Se<sub>2</sub>Te<sub>2</sub>V<sub>3</sub> (space group C2/m) was studied in r2SCAN, where its V-site μ<sub>spin</sub> magnitude (incl. SOC) equals 1.97 Bohr magnetons.
Within r2SCAN, N<sub>2</sub>TiY (space group R-3m) is found to have an electric field gradient (EFG) V<sub>zz</sub> at nitrogen nuclei of -0.36 ×10²¹ V/m², an asymmetry parameter of the electric field gradient at N of 0.00, a magnitude of e²qQ/h at the N site of 0.176 MHz and a highest N NQR frequency of 0.132 MHz.